Benchmark for CdI2-type PtO2

### Lattice constant c
| source | value | notes |
|---|---|---|
| HSE06+D3 | 4.231 Å | calculated |
| r²SCAN+rVV10 | 4.014 Å | calculated |
| PBE+D3(BJ) | 4.145 Å | calculated |
| rev-vdW-DF2 | 4.079 Å | calculated |
| r²SCAN+D3(BJ) | 4.063 Å | calculated |
| expt. | 4.161 Å | α, CdI2 type, powder X-ray diffraction |

### Lattice constant a
| source | value | notes |
|---|---|---|
| r²SCAN+D3(BJ) | 3.131 Å | calculated |
| HSE06+D3 | 3.099 Å | calculated |
| PBE+D3(BJ) | 3.146 Å | calculated |
| rev-vdW-DF2 | 3.151 Å | calculated |
| r²SCAN+rVV10 | 3.134 Å | calculated |
| expt. | 3.1 Å | - |

### Density
| source | value | notes |
|---|---|---|
| r²SCAN+D4 | 10.84 g/cm³ | calculated |
| vdW-DF3-opt2 | 10.78 g/cm³ | calculated |
| r²SCAN+D3(BJ) | 10.93 g/cm³ | calculated |
| HSE06+D3 | 10.72 g/cm³ | calculated |
| r²SCAN+rVV10 | 11.1 g/cm³ | calculated |
| rev-vdW-DF2 | 10.67 g/cm³ | calculated |
| PBE+D3(BJ) | 10.61 g/cm³ | calculated |
| optB86b-vdW | 10.71 g/cm³ | calculated |
| r²SCAN+U | 10.46 g/cm³ | calculated |
| DFT (r2SCAN) | 10.46 g/cm³ | calculated |
| expt. | 10.2 g/cm³ | - |

### Highest zone-center phonon (calculated without LO-TO splitting)
| source | value | notes |
|---|---|---|
| rVV10 | 535.6 cm⁻¹ | calculated |
| PBE+D3(BJ) | 559.5 cm⁻¹ | calculated |
| r²SCAN+rVV10 | 578 cm⁻¹ | calculated |
| HSE06+D3 | 611.1 cm⁻¹ | calculated |
| PET-MAD-S 1.6+D3(BJ) (machine-learned potential) | 565.5 cm⁻¹ | calculated |
| r²SCAN+D3(BJ) | 574.5 cm⁻¹ | calculated |
| rev-vdW-DF2 | 554.4 cm⁻¹ | calculated |
| DFT-LDA | 578.6 cm⁻¹ | calculated |
| vdW-DF3-opt1 | 562 cm⁻¹ | calculated |
| expt. | 560 cm⁻¹ | α, Eg, highest of Raman-active modes only, Raman scattering |